Simulation summary

Formula; Symmetry; Functional; E_form [eV/atom]
Er₄Si₃; I4̄3d; hybrid DFT (HSE06); -0.8